DFT results

Calculations on the aqueous cleavage of the Si-Si bond of SiH2(NH2)-SiH3 (a cluster model of silicon-rich nitride) by F⁻ (3 further explicit waters, etchant at 1 mol/L, associative path) with LC-ωPBE-D3(BJ)/SMD//B3LYP-D4 (remark: this method missed its lab check) yield a free energy of activation ΔG_act (25 °C, max. rise from reactants or any prior minimum) of 74.3 kJ/mol and a common logarithm of the transition-state theory (TST) rate per bond per second in 1 molar etchant at 25 °C of -0.2.
Calculations on an m-ZrO2 (001) slab in vacuum (P21/c, 6 cation layers) (2×1 cell, bare, doped with 2 Lu for Zr and 1 O vacancy per 54 Å² cell, dopants in the middle layers) with one-shot HSE06 on r²SCAN+rVV10 orbitals and geometries (remark: not checked against measurements; the doped film is only metastable; the k-mesh can miss a band edge; 4f levels left out) yield an IP (surface with the higher vacuum level) of 8.91 eV, a lower of the two faces' vacuum levels minus the valence band edge energy of 8.82 eV, an electron affinity referenced to the higher of the slab's two vacuum levels of 3.64 eV, an electron affinity χ at the face with the lower vacuum level of 3.55 eV and a calculated bandgap energy (counting any surface states) of 5.27 eV.